Computed values

In experiments on InGaO3 (β-Ga2O3 type, C2/m), the band gap is 3.3 eV (approximate). According to HSE06, InGaO3 [Ibca] has a calculated E_gap of 3.03 eV.